First-principles data

gaseous PdCpH, name: (cyclopentadienyl)hydridopalladium / ωB97M-V//ωB97X-D3(BJ) / weight of C-centered 2p orbitals in the vertical-ionization hole orbital: 72 % / weight of Pd-centered 4d orbitals in the vertical-ionization hole orbital: 27 % / rms radius of the hole orbital for vertical ionization: 1.9 Å